Computed values

Formula; Space group; System; Functional; Remark; E_form [eV atom⁻¹]
CdHgZn2Se4; P3m1; P3m1 order with 10% unlike pairs; RPBE+D3; doubtful: it includes the strain energy of another functional's geometry; -0.47